First-principles data

We ran DFT (PBE) on Co4In3Al7 (P6_3/mmc) and found that its largest spin moment on one atom is 0.000 μB.

When Ca2FeMoSb4 (P-4m2) (at 6 GPa) is calculated with revTPSS, the density of states within about 0.2 eV of the Fermi level is 0.483 states/eV per atom, the spin polarisation near the Fermi level is -3.52 % and the largest spin moment on one atom is 2.353 μB.

When Na4AuCuP2 (C2/m) is calculated with DFT (PBE) (remark: doubtful), the electron effective mass is 0.23 m_e.

We ran DFT (PBE) on Nb2W2SSe7 (Pm) (+2% biaxial strain in the (001) plane, other dimensions held) and found that its density of states within about 0.4 eV of the Fermi level is 0.443 states/eV per atom.